According to DFT-HSE06, the W_{Hf}–Ca_{Hf} center in monoclinic HfO₂ [#14] (charge +1, spin 1/2, about C1 symmetry, nucleus: Hf with 7 O at 2.05 to 2.26 Å, 3.78 Å from the atom with the most spin) (remark: this charge is never the stable one; the isotropic part lacks core polarization) has a hafnium-177 hyperfine interaction tensor eigenvalue closest to zero of -2.99 MHz, a ¹⁷⁷Hf principal hyperfine coupling constant (middle by magnitude) of -3.11 MHz and a principal component of A(¹⁷⁷Hf) with the largest absolute value of -3.20 MHz.